MS2 gives CaCu5-type Ni₅La a spin magnetic moment μS on the nickel atom of 0.52 Bohr magnetons.